[r2SCAN+rVV10 with HSE06 band edges] NbS2/ML PtTe2 (remark: this method failed a lab check: a barrier's change between two contacts, against spectra): electron Schottky barrier = 0.999 eV, hole Schottky barrier = -0.348 eV
[r2SCAN+rVV10] P63/mmc Co(10-10) on I4/m Zr5Te4(110): work of interfacial separation = 2.01 J/m², shortest interfacial contact distance = 2.58 Å, work function of Co minus that of Zr5Te4 = 1.23 eV
[r²SCAN] Sc4ZrO [C2/c]: cell volume per atom = 19.9 Å^3/atom
[r2SCAN+rVV10] In5P3S3(120) slab [Pmm2]: surface energy γ = 0.83 J/m²
[GGA-PBEsol] SrTa2Sb2O9 [Fmm2]: incompressibility = 87 GPa
[r2SCAN+rVV10] Mo2N(001) on top of Ta4N5(001): work of interfacial separation = 4.31 J/m², shortest interfacial contact distance = 2.09 Å, work function of Mo2N minus that of Ta4N5 = 0.846 eV
[r2SCAN+rVV10] Ti(10-10) on top of Lu2SiO5(20-1) (remark: this method failed a lab check: work of separation): work of interfacial separation = 1.90 J/m²
[r2SCAN+rVV10] ScSi(001) on top of Ca3BN3(110): shortest interfacial contact distance = 1.84 Å, interface dipole = 2.26 eV
[r2SCAN+rVV10 with HSE06 band edges] ZrSiSe/ML MoSe2 (remark: this method failed a lab check: a barrier's change between two contacts, against spectra): electron Schottky barrier = 1.20 eV, hole Schottky barrier = 0.605 eV
[r2SCAN+rVV10] CuAlTe2(110) on top of LaLuO3(100), coincidence cell 2: work of interfacial separation = 1.42 J/m², shortest interfacial contact distance = 1.74 Å, interface dipole = 1.43 eV
[r2SCAN+rVV10] Cu(100) on top of BaSiO3(001): shortest interfacial contact distance = 2.09 Å, interface dipole = 2.21 eV
[r2SCAN+rVV10] NbPd3(101) on top of RbYS2(10-14) (remark: this method failed a lab check: work of separation): work of interfacial separation = 1.76 J/m²
[r²SCAN] YSb in contact with AlSb(001): areal energy density of the interface = 0.561 J/m²
[r2SCAN+rVV10] ZnP2(001) on top of CaMoO4(001): work of interfacial separation = 0.652 J/m², shortest interfacial contact distance = 2.09 Å, interface dipole = 0.518 eV
[r2SCAN+rVV10 with HSE06 band edges] cubic ZnS(110)/Ta3N5(001) heterointerface, coincidence cell 3: band offset VBM(ZnS) − VBM(Ta3N5) = -0.681 eV, band offset CBM(ZnS) − CBM(Ta3N5) = 0.488 eV
[r2SCAN+rVV10 with HSE06 band edges] Si3Ge(112) [diamond structure (110)]/KBr(100) heterointerface: band offset VBM(Si3Ge) − VBM(KBr) = 1.85 eV, band offset CBM(Si3Ge) − CBM(KBr) = -2.84 eV